Calculated properties

compound  symmetry  case  theory  remark  bulk modulus [GPa]  experimental value
HfNbO4  P21/m  -  SevenNet-l3i5 (machine-learned potential)  doubtful: it relaxed to a cell whose proportions differ from the given one's by over 8%  154  -
AlNi  R-3m, #166  relaxed from the CuPt structure type  MEAM (force field)  -  137  AlNi (Pm-3m): bulk modulus 166 GPa